formula  space group  system  method  remark  energy of substitution [eV]
W3MoSi8  Cmmm  As substituting for Si (next to 1 Mo, 5 Si and 4 W), 1 in 24  PET-OMat-S (machine-learned potential)  -  1.14
3R-MoSe2  -  sulfur-for-selenium substitution (S_Se) (site 2 of 2), 1-in-24 replacement  r2SCAN+D3(BJ)  -  -0.44
gallium phosphide (GaP)  P3m1, trigonal  oxygen-for-phosphorus substitution (O_P), 1-in-18 replacement  LDA  doubtful: it includes the strain energy of another functional's geometry  -1.11
Li-Al compound Li3Al2  R-3m, rhombohedral  tin-for-aluminum substitution (Sn_Al), biaxial ε_∥ = +1% in (0001) ({111} in cubic indices), 1/14 substitution  SevenNet-0 (machine-learned potential)  -  -0.44
rutile-type ZrO2  -  lanthanum-for-zirconium substitution (La_Zr), 1-in-8 replacement  r2SCAN  -  3.68
BN  -  sulfur-for-nitrogen substitution (S_N) in a sheet, 1-in-16 replacement  LDA  doubtful: it includes the strain energy of another functional's geometry  5.12
WSiC2  R3m, rhombohedral  aluminum-for-silicon substitution (Al_Si), 1-in-7 replacement  MACE-MPA-0 (machine-learned potential)  -  0.37
strontium magnesium copper antimonide (SrMgCuSb2)  P3m1, trigonal  tellurium-for-antimony substitution (Te_Sb) (next to 1 Cu and 3 Mg), 1-in-12 replacement  PBEsol  -  -1.39
chalcopyrite CuGaSe2  I-42d  Ni substituting for Cu, 1 in 8  PBEsol  -  0.58
Mg3F2Br4  I4/mmm, tetragonal  iodine-for-bromine substitution (I_Br), 1-in-16 replacement  MACE-MPA-0 (machine-learned potential)  -  0.77
Sn3GeO8  Immm, orthorhombic  tantalum-for-tin substitution (Ta_Sn) (site 2 of 2), 1-in-6 replacement  SevenNet-0 (machine-learned potential)  -  -3.37
GeSi15  P3m1, trigonal  magnesium-for-silicon substitution (Mg_Si) (site 1 of 15), 1-in-45 replacement  PBEsol  -  2.21
MoSTe  P3m1, trigonal  antimony-for-tellurium substitution (Sb_Te) (site 3 of 4), 1-in-12 replacement  MACE-MPA-0+D3(BJ) (machine-learned potential)  -  0.53
Tl3SbS3  R3m, rhombohedral  tellurium-for-sulfur substitution (Te_S), 1-in-12 replacement  SevenNet-l3i5 (machine-learned potential)  -  0.30
titanium vanadium carbide (TiVC2)  P4/mmm, tetragonal  manganese-for-titanium substitution (Mn_Ti), 1-in-8 replacement  PBEsol  -  2.41
Cs2ClBr  P4/mmm, tetragonal  tellurium-for-bromine substitution (Te_Br), (001)-oriented, in-plane biaxial strain of +1.2%, 1 of 8 sites doped  PBEsol  -  3.37
MoTiS3Te  P3m1, trigonal  iron-for-titanium substitution (Fe_Ti), 1-in-4 replacement  rev-vdW-DF2  doubtful  1.48
yttrium tantalum niobium oxide (Y2TaNbO8)  C2, monoclinic  barium-for-yttrium substitution (Ba_Y) (site 2 of 2), 1-in-4 replacement  r2SCAN  doubtful: it includes the strain energy of another functional's geometry  5.89
Mg-Cu-Sn compound MgCu4Sn  F-43m, cubic  indium-for-magnesium substitution (In_Mg), 1-in-4 replacement  MACE-MPA-0 (machine-learned potential)  -  0.77
copper selenide (Cu3Se2)  Cm, monoclinic  tellurium-for-selenium substitution (Te_Se), 1-in-12 replacement  WC  doubtful: it includes the strain energy of another functional's geometry  0.40
Ti2Pd3Si2  R3m  Hf substituting for Ti (11-fold site), 1 in 8  PET-OMAD-S (machine-learned potential)  -  -0.23
Cu3SSe2  Cmcm, orthorhombic  chlorine-for-selenium substitution (Cl_Se), 1-in-12 replacement  PBE  -  0.19
NbCrP  Pnma  Ni substituting for Cr, 1 in 8  PBE  -  -0.44
Cu2ZnSnS4  I-4  Au substituting for Zn, 1 in 4  PET-OMAD-S (machine-learned potential)  -  1.85
Zn3S2Se  P3m1, trigonal  indium-for-zinc substitution (In_Zn) (site 6 of 6), 1-in-18 replacement  LDA  doubtful: it includes the strain energy of another functional's geometry  1.91
GeSi5N8  Pm  O substituting for N (site 7 of 8), 1 in 16  PBEsol  -  0.95
GeSi9C4  Cm  As substituting for Si (site 4 of 9), 1 in 18  r2SCAN  -  0.79
tungsten molybdenum selenide (WMoSe4)  -  phosphorus-for-selenium substitution (P_Se) (next to 2 Mo and 1 W) in a sheet, 1-in-24 replacement  WC  doubtful: it includes the strain energy of another functional's geometry  1.44
tungsten molybdenum sulfide (WMo3S8)  P-6m2, hexagonal  antimony-for-tungsten substitution (Sb_W), 1-in-4 replacement  MACE-MPA-0+D3(BJ) (machine-learned potential)  -  4.89
wittichenite BiCu3S3  -  iodine-for-sulfur substitution (I_S) (site 2 of 3), 1-in-12 replacement  revPBE+D3(BJ)  doubtful: it includes the strain energy of another functional's geometry  0.95
Cu-Al compound CuAl3  C2/m, monoclinic  germanium-for-aluminum substitution (Ge_Al) (next to 9 Al and 3 Cu), 1-in-27 replacement  PET-OMAD-S (machine-learned potential)  -  0.33
Ga3As2Sb  I-4m2, tetragonal  zinc-for-gallium substitution (Zn_Ga) (next to 4 As), 1-in-15 replacement  PBE+D3(BJ)  -  0.49